DFT results

MS0 predicts that a neutral W-on-Ir antisite in IrWO5 [Amm2] (28-atom cell, from the pure elements) (remark: doubtful: it includes the strain energy of another functional's geometry) has a formation energy of -5.3 eV. r2SCAN+rVV10 gives a neutral oxygen vacancy (4-fold site) in barium metatantalate [P4/mmm] (relative to the pure elements, supercell of 36 atoms) a formation energy of 6.8 eV. vdW-DF2 gives a neutral rhodium vacancy (site 1 of 2) in AuRh3Y4 [P4/mmm] (relative to the pure elements, supercell of 32 atoms) (remark: doubtful: it includes the strain energy of another functional's geometry) a formation energy of 1.9 eV. GAM predicts that a neutral native calcium interstitial in SnCa3Se4 [Cmmm] (relative to the pure elements, supercell of 32 atoms) (remark: doubtful: it includes the strain energy of another functional's geometry) has a formation energy of 2.5 eV. PBEsol gives neutral interstitial copper in 2H-zinc(II) sulfide (36-atom supercell, S-rich conditions) a formation energy of 2.8 eV. PET-OMat-S (machine-learned potential) predicts that a neutral Ag vacancy in Pd5Ag2Bi [C2/m] (32-atom cell, from the pure elements) has a formation energy of 1.4 eV. mBEEF gives a neutral gallium antisite on the hafnium site (site 2 of 2) in GaCuHf4C2 [P-6m2] (relative to the pure elements, supercell of 32 atoms) (remark: doubtful: it includes the strain energy of another functional's geometry) a formation energy of 2.1 eV. TM predicts that a neutral palladium vacancy (7-fold site) in Pd2Te3 [P-3m1] (30-atom supercell, Te-rich conditions) (remark: doubtful: it includes the strain energy of another functional's geometry) has a formation energy of 0.3 eV. r2SCAN+rVV10 gives neutral interstitial hydrogen in CoRuY2Si2 [P-4m2] (relative to the pure elements, supercell of 24 atoms) (remark: doubtful: it includes the strain energy of another functional's geometry) a formation energy of -0.7 eV. MACE-MPA-0 (machine-learned potential) predicts that a neutral bismuth antisite on the magnesium site (9-fold site) in Bi2IrMg6 [P31m] (relative to the pure elements, supercell of 27 atoms) (remark: doubtful: it relaxed to a cell whose proportions differ from the given one's by over 8%) has a formation energy of 0.4 eV. HSE06 predicts that a neutral Cu-on-Si antisite in Cu6InSi [Pmm2] (32-atom cell, from the pure elements) (remark: doubtful: it includes the strain energy of another functional's geometry) has a formation energy of 0.3 eV. HSE06 gives a neutral aluminum antisite on the manganese site (next to 6 Al, 2 Ga and 4 Mn) in Al3GaMn4 [Pmmm] (relative to the pure elements, supercell of 32 atoms) (remark: doubtful: it includes the strain energy of another functional's geometry) a formation energy of 0.1 eV. r2SCAN-L predicts that neutral interstitial nitrogen in Mo5Nb7 [Cmmm] (24-atom supercell, Mo-rich conditions) (remark: doubtful: it includes the strain energy of another functional's geometry) has a formation energy of -1.7 eV. SOGGA predicts that a neutral Pd vacancy (site 5 of 5) in CrPd14Te [P4/mmm] (32-atom cell, from the pure elements) (remark: doubtful: it includes the strain energy of another functional's geometry) has a formation energy of 1.5 eV. r²SCAN predicts that a neutral platinum vacancy (site 2 of 4) in Pt9CrNb2 [P4/mmm] (relative to the pure elements, supercell of 24 atoms) has a formation energy of 1.9 eV. PBEsol predicts that a neutral Li vacancy in LiF2H [P63/mmc] (32-atom cell, from the pure elements) has a formation energy of 7.3 eV.